Formula  Symmetry  Case  Theory  Result
ScAl  Pm-3m  free-standing 0.47 nm diameter [100] nanowire, 3 atoms per repeat, as Al2Sc  DFT (r2SCAN)  fraction of bulk bonds broken in the ideal cut (bond cutoff 3.51 Å) 62 %; undercoordinated atom fraction (as cut, before relaxation) 100 %
cubic TaN (tantalum nitride)  Fm-3m, #225  free-standing wire, 0.43 nm across and running along [100],, 6 atoms per repeat, as Ta3N3  DFT (r2SCAN)  fraction of bulk bonds broken in the ideal cut (bond cutoff 2.64 Å) 44 %; undercoordinated atom fraction (as cut, before relaxation) 100 %
tetragonal Al$_{3}$Hf  I4/mmm, #139  free-standing wire, 1.15 nm across and running along [100],, D022 structure, 24 atoms per repeat, as Al18Hf6  DFT (r2SCAN)  fraction of bulk bonds broken in the ideal cut (bond cutoff 3.33 Å) 26 %; undercoordinated atom fraction (as cut, before relaxation) 75 %
orthorhombic Ru$_{2}$Si  Pnma, #62  free-standing wire, 0.58 nm across and running along [001],, 15 atoms per repeat, as Ru10Si5  DFT (r2SCAN)  fraction of bulk bonds broken in the ideal cut (bond cutoff 2.94 Å) 44 %; undercoordinated atom fraction (as cut, before relaxation) 100 %